Q: What does hybrid DFT (HSE06) give for a (010) slab of monoclinic In₄Sn₅ (space group C2/m) (7.2 Å film)?
A: The calculated bandgap is 0.00 eV.

Q: What does DFT (PBEsol) give for In_Si (site 1 of 5) in trigonal VCo₂NiSi₅ (space group P3m1) (1 in 20)?
A: The DOS within ~0.4 eV of EF is 0.342 states/eV per atom.

Task: estimate the HISS result for a (001) slab of monoclinic FePSe (space group P2₁/c) (10.6 Å film).
Answer: ionization energy 5.88 eV

Task: estimate the DFT (r2SCAN) result for Cu_Fe (13-fold site) in tetragonal Fe₄Co₂SnSi (space group P4̄m2) (1 in 16).
Answer: DOS within ~0.4 eV of EF 0.570 states/eV per atom, spin polarization near the Fermi level -33.69 %, total spin moment per cell 46.05 μB and maximum spin magnetic moment on a single atom 2.974 μB

Task: estimate the DFT (PBEsol) result for a thin (100)-oriented layer of Ba₂Cu₂O₃ (about 13 Å thick (on the ordered crystal's own axes), with Ca for the outermost Ba).
Answer: EA 2.53 eV

Q: What does optPBE-vdW give for a (100) slab of tetragonal AgCuTl₂Cl₆ (space group I4/mmm) (13.7 Å film)?
A: The DOS within ~0.2 eV of EF is 0.226 states/eV per atom.

Q: What does DFT (r2SCAN) give for Au_Si in sinoite (Si₂N₂O) (1 in 16)?
A: The calculated largest gap near EF is 3.600 eV and the calculated energy separation between the highest filled and lowest empty states is 0.762 eV.

Task: estimate the MACE-MPA-0 (machine-learned potential) result for trigonal YAgSe₂ (space group P3̄m1).
Answer: V/N 24.5 A^3/atom

Q: What does DD-r2SCANH give for P_N in orthorhombic Ge₂N₂O (space group Cmc2₁) (6.25% P)?
A: The calculated largest gap near EF is 5.172 eV and the calculated energy separation between the highest filled and lowest empty states is 5.172 eV.

Q: What does r2SCAN+D4 give for a (112̄0) slab of rhombohedral AlB₃N₄ (space group R3m) (6.7 Å film)?
A: The calculated minimum direct energy gap is 2.737 eV.

Task: estimate the AM05 result for neutral V_Ni in hexagonal Hf₂NiAl₃ (space group P6₃/mmc) (36-atom cell, from the pure elements) (remark: doubtful: it includes the strain energy of another functional's geometry).
Answer: E_form 2.85 eV

Q: What does PBEsol+DMFT give for Ni_Pt in trigonal Y₃Pt₂AuZn₃ (space group P31m) (1 in 6)?
A: The maximum dynamically screened moment of a d shell in the paramagnetic state is 0.043 μB and the largest instantaneous d-shell magnetic moment is 0.974 μB.